First-principles data

formula; case; functional; remark; minimum bond distance r_min(O–H) [Å]; max. O-H bond distance [Å]; accepted H-bond length (H···acceptor, O donor) [Å]; r(H···O) as hydrogen-bond donor [Å]; r(H···F) as hydrogen-bond donor [Å]
hydroxylated α-Al2O3(0001) surface with 5.1 terminal and 5.1 bridging OH groups per nm²; "surface O atom (bonded to 2 H; accepting an H bond from O, donating an H bond to F, donating an H bond to O; 0.2 Å above the adsorbate-free surface's top heavy atom) beside reacted HF (split into F (on Al) and H2O (with OH from the slab, with no bond to the surface)), surface concentration Γ = 0.73 nm⁻²"; r2SCAN+rVV10; other products may be lower; 0.97; 0.98; 1.63; 1.86; 1.86